Compound, Symmetry, Method, Result
Ba3Sr3Ir3AlGa2, Cm, PBEsol, average distance between Ga and its 3 nearest neighbours 2.511 Å; average distance between Al and its 3 nearest neighbours 2.477 Å
Y4Co2In3Ga, Cm, PBEsol, average distance between Ga and its 3 nearest neighbours 2.749 Å; average distance between In and its 3 nearest neighbours 2.754 Å